DFT (r2SCAN) gives GaAlB$_{2}$P$_{4}$ (Cm) a volume of 15.7 Å³/atom.

HISS predicts that TaTi$_{5}$In$_{2}$ (I4/mmm) has a volume of 17.9 Å³/atom.